Task: estimate the GGA-PBEsol result for the band of the Si-O stretch of O bonded to Hf and Si (mixed with the bend of OH bonded to Hf and Si; one mode per cell) at the reacting site after the step O-HfCl3* + Me2NNH2 → O-HfCl2(NHNMe2)* + HCl (earlier: HfCl4 binds at O-H and loses Cl as HCl) on α-cristobalite SiO₂(101) surface with 4.9 single silanol groups per nm² (1.6 nm² cell) (remark: not checked against measurements; the product may have lower forms; rough, from few k-points).
Answer: infrared intensity (per cell, summed over both in-plane directions) 130 km/mol